When MoOCl4 adsorbed on a-Al2O3 surface covered with fluorine at 7.2 atoms/nm² (simulation cell cross-section 1.11 nm²) is calculated with transition-state theory on ωB97M-V//r²SCAN+rVV10 (remark: not checked against measurements; includes a rearrangement of the surface; one patch of a glass that a learned potential made; the slab has a lower form), the Arrhenius activation energy of molecular desorption (250 °C) is 1.21 eV, the log10 of the rate constant of molecular desorption in s⁻¹ (150 °C) is 2.8, the log10 of the rate constant of molecular desorption in s⁻¹ (250 °C) is 5.6, the log10 of the rate constant of molecular desorption in s⁻¹ (350 °C) is 7.4 and the log10 of the rate constant of molecular desorption in s⁻¹ (450 °C) is 8.8.
We ran DFT (r2SCAN) on lutetium-doped ZrO2 in the polar Pca2_1 phase, Lu on 18.8% of cation sites with compensating V_O on 4.69% of O sites (zero stress, single Zr26Lu6O61 SQS, single domain, axis 1 ∥ long axis, axis 3 ∥ P (fluorite reference)) (remark: not checked against measurements; the polar phase is strongly distorted) and found that its piezoelectric constant d31 is 2.6 pm/V, its piezoelectric constant d32 is -3.5 pm/V, its piezoelectric constant d15 is 2.6 pm/V and its piezoelectric constant d24 is 9.5 pm/V.
When the reaction O-H* + Hf(NEt2)4 → O-Hf(NEt2)3* + HNEt2 (first ligand exchange) on hydroxylated monoclinic HfO2(-111) with 2.3×10¹⁴ cm⁻² terminal and 2.3×10¹⁴ cm⁻² bridging OH groups (periodic surface cell, 1.31 nm²) is calculated with ωB97M-V//r²SCAN+rVV10 (remark: r2SCAN+rVV10 missed its lab check on barriers; crowded by its periodic images; includes a rearrangement after desorption), the overall barrier (largest rise from any state to a later one, desorption included) is 0.06 eV.
We ran HSE06 (partly with r²SCAN force constants) + T-matrix and Boltzmann transport on a B atom occupying a P lattice site in zinc-blende AlP in F-43m (1E20 defects/cc, defect charge -2, free-carrier scattering off) (remark: the same calculation in r2SCAN missed its lab check on dopants that give free carriers; the defect's scattering is probably a little low) and found that its lattice thermal conductivity at 300 K (free paths limited by boundaries to 20 nm) is 12.4 W/(m K), its lattice thermal conductivity at 300 K (free paths limited by boundaries to 100 nm) is 28.7 W/(m K) and its lattice thermal conductivity at 300 K (free paths limited by boundaries to 1000 nm) is 55.8 W/(m K).
We ran r²SCAN+rVV10//rev-vdW-DF2 on conversion of one Mo(CH2CHCHCH2)3(g) with 12 H2O2(g) to Mo(s), releasing 12 CO2(g) and 21 H2(g) (remark: this method missed its lab check, putting depositions too far uphill) and found that its electronic reaction energy is -31.14 eV, its reaction free energy with each gas at 1 bar (200 °C) is -46.38 eV, its reaction free energy with each gas at 1 bar (300 °C) is -48.74 eV and its reaction free energy with each gas at 1 bar (400 °C) is -51.13 eV.
We ran LAK + Boltzmann transport on D022 Al3Ta(112) with a flat, clean surface (primitive surface mesh) (remark: the same calculation in r2SCAN missed its lab check on pure metals) and found that its diffuseness 1 - p of electron scattering (share of drift momentum lost, 0 if specular) is 0.650, its added resistivity times thickness per surface of a thick film (averaged over current directions) is 68.86 μΩ cm nm, its added resistivity times thickness per surface of a thick film (current along [11-1]) is 87.54 μΩ cm nm, its added resistivity times thickness per surface of a thick film (current along [1-10]) is 50.25 μΩ cm nm, its diffuseness 1 - p of electron scattering (share of drift momentum lost, 0 if specular) (before relaxation) is 0.647 and its added resistivity times thickness per surface of a thick film (if it were fully diffuse) is 105.99 μΩ cm nm.
We ran r²SCAN+rVV10 on SiMe3(OEt) adsorbed on TiN(111), with a full layer of O in the places of the next N (coverage 1.08 per nm², intact) (remark: not checked against measurements; an idealized termination; a bond of the surface opens) and found that its adsorption energy (negative if bound) is -1.00 eV.
We ran transition-state theory on optB88-vdW//r²SCAN+rVV10 on the reaction [C4H11O3P]* + Ru(dmbd)(CO)3 → [C4H11O3P]Ru(dmbd)(CO)2* + CO (Ru(dmbd)(CO)3 = tricarbonyl(2,3-dimethylbutadiene)ruthenium) at a full inhibitor layer of butylphosphonic acid (bound by BuPO3H2 → PC4H10O3* + ½ H2; 5.7 per nm²), less one molecule per cell, on bare Ru(0001) (1.57 nm² cell, gas at 10 Pa) (remark: not checked against measurements; a higher saddle may lie on the way; a spectator ligand has slipped on or left its metal; the reference layer relaxed to a lower form; with estimated vibrations) and found that its Arrhenius activation energy of the reaction from the adsorbed state (250 °C) is 2.75 eV, its log10 of the rate constant of the reaction from the adsorbed state in s⁻¹ (250 °C) is -14.7, its log10 of the reverse rate constant in s⁻¹ (250 °C) is 11.0 and its log10 of the reaction probability per collision (250 °C) is -28.3.
We ran ωB97M-V/SMD//B3LYP-D4 on Si-Si cleavage by F⁻(aq) in SiGe modeled as the SiH(GeH3)(SiH3)-SiH3 cluster (microsolvated by 3 extra waters, 1 mol/L etchant, associative route) (remark: this method missed its lab check) and found that its gas-phase electronic part of the Gibbs energy barrier at 25 °C is -27.8 kJ/mol, its continuum solvation part of the Gibbs energy barrier at 25 °C is 85.1 kJ/mol, its zero-point part of the Gibbs energy barrier at 25 °C is -3.7 kJ/mol, its thermal enthalpy part of the Gibbs energy barrier at 25 °C is -2.4 kJ/mol and its entropic (-TΔS) part of the Gibbs energy barrier at 25 °C is 59.6 kJ/mol.
We ran r²SCAN+rVV10 on a vacuum-separated ZrO2 (011) slab containing 8 cation planes and constructed from the non-centrosymmetric orthorhombic structure (space group Pca2_1) (polar axis ∥ c, double-sided HCl adsorption at 1 per 38 Å² per face) (remark: not checked against measurements) and found that its energy of the crystal that it was cut from relative to the bulk monoclinic (P21/c) phase is 34.8 meV per cation.
We ran r²SCAN + transition-state theory with a kT/h prefactor on an O vacancy near the interface of a HfO2 and SiO2 bilayer on Si(001), HfO2 outermost (0.7 Å into the amorphous SiO2 from interface 1, the upper (001) face of Si against SiO2, total charge 0, reaction: Si-Si + HF → Si-F + H-Si) (remark: one path at one site in one model; an end point may not be fully relaxed; the reactants have a lower arrangement; not checked against measurements) and found that its log10 of the zero-point-corrected forward rate per second (at 125 °C) is 1.3 and its log10 of the zero-point-corrected forward rate per second (at 400 °C) is 6.3.
We ran DFT (r2SCAN) on Zr5Sn3P in P6_3/mcm (DFT-r2SCAN optimised crystal structure) and found that its ballistic conductance per area (across the (0001) plane) is 0.370 ×10¹⁵ S/m², its ballistic conductance per area (across the (10-10) plane) is 0.242 ×10¹⁵ S/m², its ballistic conductance per area (across the (11-20) plane) is 0.246 ×10¹⁵ S/m² and its ballistic conductance per area (across the (10-11) plane) is 0.340 ×10¹⁵ S/m².
When an I atom (bonded to Ga; one of 3 alike) of gaseous gallium triiodide (GaI3) (isolated molecule) is calculated with r²SCAN+rVV10, the bond length I-Ga is 2.46 Å.
We ran DFT (r2SCAN) on a defect pair of an interstitial H atom and an O vacancy in bixbyite In2O3 in Ia-3 (charge +1, C1 symmetry, atom: the defect's H, with 4 In as neighbours) (remark: the H fills the vacancy) and found that its on-site force constant (stiffest axis, with all other atoms held) is 4.06 eV/Å², its on-site force constant (middle axis, with all other atoms held) is 2.17 eV/Å², its on-site force constant (softest axis, with all other atoms held) is 1.34 eV/Å² and its harmonic zero-point energy with H less that with D is 43 meV.
When an O atom (bonded to 1 In, 1 Ga and 1 Zn; 3.06 Å from the defect) at an O vacancy (charge 0; the missing O was bonded to 2 In and 1 Ga; nearest metals In at 1.7 Å, Ga at 1.7 Å, In at 1.8 Å, Zn at 3.4 Å and In at 3.8 Å) in low-density amorphous InGaZnO4 (4.75 g/cm³) is calculated with LAK on r²SCAN geometries (remark: such values missed their lab check; a learned potential made the glass; the sign means little, as η is near 1), the quadrupole coupling C_Q of ¹⁷O is -4.49 MHz.
When the band of the Si-O stretch of OH bonded to Si (mixed with the motion of the slab's own bonds; one mode per cell) at the reacting site before the step O-HfCl3* + H2O → O-HfCl2(OH)* + HCl (earlier: HfCl4 binds at O-H and loses Cl as HCl) on OH-terminated α-cristobalite SiO2(101) with 4.9 single Si-OH groups per nm² (supercell cross-section 1.6 nm²) is calculated with DFT-PBEsol (remark: not checked against measurements; rough, from few k-points), the infrared intensity (per cell, summed over both in-plane directions) is 26 km/mol.